Q: What does r²SCAN+rVV10//rev-vdW-DF2 give for the reaction Si3H8* → SiH3SiH2SiH2* + H* on Co/Si-terminated CoSi(100) precovered with 3.2 Me-amd per nm² (1.56 nm² cell, Me-amd: N,N'-dimethylacetamidinate) (remark: the same calculation in rev-vdW-DF2 missed its lab check on clean surfaces' barriers; the layer rearranges into a lower form than its reference; the layer has a lower arrangement that the search missed; the slab's lower magnetic state isn't used)?
A: The reverse activation barrier from the separately adsorbed products is 0.91 eV.